First-principles data

polar orthorhombic (Pca21) HfO2 with La on 3.12% of the cation sites, Y on 3.12% of the cation sites and compensating vacancies on 1.56% of the O sites, stress-free, one quasi-random Hf30LaYO63 cell by r2SCAN+rVV10 -> mean Bader charge of La 2.12 e, mean Bader charge of Hf 2.73 e, mean Bader charge of Y 2.25 e, mean Bader charge of O -1.37 e
P21/c polymorph of HfO2 with an overall cation-site La occupancy of 12.5%, a compensating O-site vacancy fraction of 3.12% and the dopants ordered to fill contiguous cation planes one at a time, perpendicular to the polar polymorph's c axis, Hf28La4O62 supercell, cell shape and volume relaxed to zero stress by r2SCAN+rVV10 -> mean Bader charge of La 2.15 e, mean Bader charge of Hf 2.71 e, mean Bader charge of O -1.36 e